Compound; Space group; Theory; Computed minimum direct band gap [eV]
Na3SF; Pnma; r2SCAN meta-GGA; 3.35